Task: estimate the DFT (PBE) result for MoC$_2$ (P6$_2$22, #180).
Answer: density of states within about 0.2 eV of the Fermi level 0.352 states/eV per atom

Task: estimate the r2SCAN meta-GGA result for AgTa (P4/nmm, #129).
Answer: density of states within about 0.2 eV of the Fermi level 0.786 states/eV per atom and mean Fermi velocity 4.231 10⁵ m/s

Task: estimate the rev-vdW-DF2 result for NbFeS$_4$ (P-6m2, #187) (+1.5% biaxial strain in the (0001) plane).
Answer: density of states within about 0.2 eV of the Fermi level 0.721 states/eV per atom, spin polarisation near the Fermi level -17.17 %, largest spin moment on one atom 1.519 μB, energy relative to the unstrained cell 4.543 meV/atom and mean in-plane stress, positive in tension 2.789 GPa

Q: What does DFT (PBE) give for WP (P-6m2) (at 10 GPa)?
A: The density of states within about 0.2 eV of the Fermi level is 0.367 states/eV per atom and the mean Fermi velocity is 7.029 10⁵ m/s.

Task: estimate the r2SCAN meta-GGA result for Nb$_2$TaTiN$_4$ (P4/mmm, #123) (at 4.5 GPa).
Answer: density of states within about 0.2 eV of the Fermi level 0.424 states/eV per atom

Q: What does PBE+rVV10L give for Ir$_2$GeSi (P2$_1$, #4) (+1.5% biaxial strain in the (001) plane, other dimensions held) (remark: doubtful)?
A: The density of states within about 0.2 eV of the Fermi level is 0.132 states/eV per atom.

Task: estimate the revPBE result for an ultrathin sheet of TiSTe (+0.75% uniaxial strain in its plane, at right angles to a shortest lattice vector).
Answer: density of states within about 0.2 eV of the Fermi level 0.301 states/eV per atom, energy relative to the unstrained cell 0.319 meV/atom and uniaxial stress, positive in tension 0.409 N/m

Q: What does PBEsol+SOC give for ZrCu$_2$P$_2$ (P-3m1, #164) (+2.4% uniaxial strain along [0001], other dimensions held)?
A: The density of states within about 0.2 eV of the Fermi level is 0.156 states/eV per atom.

Task: estimate the DFT (PBEsol) result for Mo$_3$WN$_2$ (Imm2, #44) (-1.5% biaxial strain in the (001) plane).
Answer: density of states within about 0.2 eV of the Fermi level 0.504 states/eV per atom, energy relative to the unstrained cell 9.093 meV/atom and mean in-plane stress, positive in tension -8.452 GPa

Task: estimate the PW91 result for MnFeB$_2$ (Amm2, #38).
Answer: density of states within about 0.2 eV of the Fermi level 0.540 states/eV per atom, mean Fermi velocity 2.988 10⁵ m/s, spin polarisation near the Fermi level -28.55 % and largest spin moment on one atom 1.790 μB

Q: What does r2SCAN meta-GGA give for WTa$_4$C$_5$ (R-3m, #166)?
A: The density of states within about 0.2 eV of the Fermi level is 0.394 states/eV per atom.

Task: estimate the DFT-LDA result for NbPtSe2Te2 (P2/m) (remark: doubtful: it relaxed to a cell whose proportions differ from the given one's by over 8%).
Answer: density of states within about 0.2 eV of the Fermi level 0.612 states/eV per atom

Task: estimate the AM05 result for WTiCN (R3m).
Answer: density of states within about 0.2 eV of the Fermi level 0.335 states/eV per atom and mean Fermi velocity 6.315 10⁵ m/s

Q: What does revTPSS give for HfBaGeCl (R3m, #160)?
A: The density of states within about 0.2 eV of the Fermi level is 0.606 states/eV per atom and the mean Fermi velocity is 3.582 10⁵ m/s.

Q: What does DFT-LDA give for SnMgGe$_2$Sb$_4$ (Cm, #8)?
A: The density of states within about 0.2 eV of the Fermi level is 0.396 states/eV per atom.

Q: What does vdW-DF-C09 give for ZrHfN$_2$ (P-6m2, #187)?
A: The density of states within about 0.2 eV of the Fermi level is 0.262 states/eV per atom.